DFT results

DFT (r2SCAN) run on CaLa2O4 (I-42d) finished: formation energy = -3.46 eV/atom
DFT (r2SCAN) run on IrThCa4 (I4/m, No. 87) finished: volume = 36.6 Å³/atom